First-principles data

We ran MACE-MPA-0 (machine-learned potential) on La3PdNi2 [P4/mmm] and found that its lowest optical phonon at the zone centre (negative if imaginary) is 20.61 cm⁻¹.
We ran MACE-MPA-0 (machine-learned potential) on PdNi2Si6 [No. 139] and found that its lowest optical phonon at the zone centre (negative if imaginary) is 30.38 cm⁻¹.
When LuCu6Se8 [No. 225] is calculated with PBEsol, the lowest optical phonon at the zone centre (negative if imaginary) is 48.57 cm⁻¹.
When Ca3Ag2Ga [No. 123] is calculated with PBEsol, the lowest optical phonon at the zone centre (negative if imaginary) is 66.38 cm⁻¹.
When Nb2W3TiC6 [No. 99] is calculated with PET-OMat-S (machine-learned potential), the lowest optical phonon at the zone centre (negative if imaginary) is 71.85 cm⁻¹.
We ran SevenNet-0 (machine-learned potential) on VNi5As [P4/mmm] and found that its lowest optical phonon at the zone centre (negative if imaginary) is 123.6 cm⁻¹.
We ran PBEsol on HgV2O6 [Amm2] and found that its lowest optical phonon at the zone centre (negative if imaginary) is 31.51 cm⁻¹.
When KLi3S2 [No. 166] is calculated with PBEsol, the lowest optical phonon at the zone centre (negative if imaginary) is 56.29 cm⁻¹.
When Zr3NbAl2C2 [No. 156] is calculated with MACE-MPA-0 (machine-learned potential), the lowest optical phonon at the zone centre (negative if imaginary) is 68.48 cm⁻¹.
When Cs2TlAs [No. 38] is calculated with SevenNet-0 (machine-learned potential) (remark: doubtful: it relaxed to a cell whose proportions differ from the given one's by over 8%), the lowest optical phonon at the zone centre (negative if imaginary) is 26.59 cm⁻¹.
We ran rev-vdW-DF2 on ReSSe [No. 8] and found that its lowest optical phonon at the zone centre (negative if imaginary) is 65.55 cm⁻¹.
When W4Pd5Pt3 [C2] is calculated with PET-OMat-S (machine-learned potential), the lowest optical phonon at the zone centre (negative if imaginary) is 26.32 cm⁻¹.
We ran MACE-MPA-0 (machine-learned potential) on Ni5PtCu10 [No. 65] and found that its lowest optical phonon at the zone centre (negative if imaginary) is 91.98 cm⁻¹.
When HfZr2Pd4As4 [Pm] is calculated with PET-MAD-S 1.6 (machine-learned potential), the lowest optical phonon at the zone centre (negative if imaginary) is 64.84 cm⁻¹.
When UAl3 [No. 221] (+0.75% [001] uniaxial strain) is calculated with HSE06 (remark: not the ground state; doubtful), the lowest optical phonon at the zone centre (negative if imaginary) is 161.6 cm⁻¹.
When Pd5PbSb [P4/mmm] is calculated with PET-MAD-S 1.6 (machine-learned potential), the lowest optical phonon at the zone centre (negative if imaginary) is 76.37 cm⁻¹.
We ran PET-OMAD-S+D3(BJ) (machine-learned potential) on NaAuCl4 [No. 14] and found that its lowest optical phonon at the zone centre (negative if imaginary) is 30.67 cm⁻¹.
We ran PET-OMAD-S (machine-learned potential) on In5Bi3S3 [No. 25] and found that its lowest optical phonon at the zone centre (negative if imaginary) is 19.25 cm⁻¹.
When Y2Ru3RhB4C2 [No. 21] is calculated with MACE-MPA-0 (machine-learned potential), the lowest optical phonon at the zone centre (negative if imaginary) is 46.39 cm⁻¹.
We ran MACE-MPA-0 (machine-learned potential) on Ca2Ni3CuGaSi [P3m1] and found that its lowest optical phonon at the zone centre (negative if imaginary) is 54.00 cm⁻¹.
We ran SevenNet-l3i5 (machine-learned potential) on Au2Ag2Ga [P4/mbm] and found that its lowest optical phonon at the zone centre (negative if imaginary) is -25.46 cm⁻¹.
When W3As4 [No. 139] is calculated with PET-OMAD-S (machine-learned potential), the lowest optical phonon at the zone centre (negative if imaginary) is 64.28 cm⁻¹.
We ran PBEsol on TiAu2Zn [No. 123] and found that its lowest optical phonon at the zone centre (negative if imaginary) is 72.15 cm⁻¹.
We ran HSE06 on Zn3MgO [No. 221] and found that its lowest optical phonon at the zone centre (negative if imaginary) is -176.0 cm⁻¹.